First-principles data

compound, system, theory, remark, result
tetragonal BaTiO3, "W at an interstitial site (W(i)), in the growth that favours it most, with chemical potentials relative to the elements of 0 eV for W", r²SCAN with HSE06 band edges, the perfect host is probably unstable at 0 K; a lower state may be missing; the guest may have taken a host atom's site; not checked against measurements, formation energy at the VBM for charge state +4 -5.16 eV; formation energy at the VBM for charge state +3 -2.47 eV
Mg_Ta substitutional defect in amorphous Ru50Ta50, mean over sites, RPBE on r²SCAN geometries, not checked against measurements; a learned potential made the glass; only 2 sites gave a value; sites were chosen for an easy hop of the host's atom, solute–vacancy binding energy for an adjacent Ta vacancy (positive = attraction) 0.10 eV; barrier to jump into a neighbouring Ta vacancy 0.21 eV
"NH2 adsorbed on Si(111), with one H on each top Si atom", "coverage 0.87 per nm², reacted: NH3 (with H from the surface, on Si)", RPBE-D3//r²SCAN+rVV10, "not checked against measurements; electrons probably enter the slab's conduction band, so it's sensitive to the cell and method; other products may be lower", "reactive chemisorption energy, gas-phase reference (negative = exothermic) -1.66 eV"
CCH2CH2CH(O)CHC* on Ru(0001), -, r²SCAN+rVV10//rev-vdW-DF2, the same calculation in rev-vdW-DF2 missed its lab check, "reaction energy to form it from the gases CH4, H2O and H2 4.91 eV"
the reaction RhH(PF3)4* → RhH(PF3)3* + PF3* on Rh(111) precovered with 5.1 P per nm², 1.57 nm² cell, harmonic transition-state theory on RPBE//rev-vdW-DF2, the surface itself rearranges, log10 of the backward rate constant in site⁻¹ s⁻¹ at 300 °C and unit coverages 1.5
amorphous SiN:H network in which H makes up 20% of the atoms (Si44N62H26 cell), "reaction Si-H + NH3 → Si-NH2 + H2 of one molecule with one Si-H bond, at one 1.48 Å bond picked for a low transition state, with the attacked Si bonded to H at 1.48, N at 1.78, N at 1.81 and N at 1.82 Å, and the leaving H to 1 Si, with the molecule beside it, before it reacts", r²SCAN+rVV10, the glass is a bond-switching model, net atomic charge on the attacked Si (Bader) 2.96 e; net atomic charge of the leaving H from Bader analysis -0.67 e; q_Bader(N of the molecule) -1.22 e; q_Bader(transferred H) 0.40 e
gaseous GeCl3Br⁺, "doublet, cation of: bromotrichlorogermane", ωB97X-D3(BJ), -, maximum Hirshfeld net spin (α − β) at any one chlorine centre 0.32; Hirshfeld ρs(Br) 0.68
amorphous HfO2 surface with an OH density of 6.7 nm⁻², "reaction [CH3S]* + Hf(NMe2)4 → NMe2* + [CH3S]Hf(NMe2)3 (Hf(NMe2)4 = tetrakis(dimethylamido)hafnium) at a full inhibitor layer of methanethiol (bound by MeSH + OH* → CH3S* + H2O; 3.3 per nm²), 1.19 nm² cell, gas at 10 Pa", transition-state theory on HSE06-D3(BJ)//r²SCAN+rVV10, "not checked against measurements; from a constrained structure, not a true saddle; one patch of a glass that a learned potential made; the products lie above the transition state; the separated products may be too high; with estimated vibrations", "common logarithm of the net per-site reaction rate in s⁻¹ at 150 °C, competition from other reactions ignored -4.0; common logarithm of the net per-site reaction rate in s⁻¹ at 250 °C, competition from other reactions ignored -4.7; common logarithm of the net per-site reaction rate in s⁻¹ at 350 °C, competition from other reactions ignored -5.2"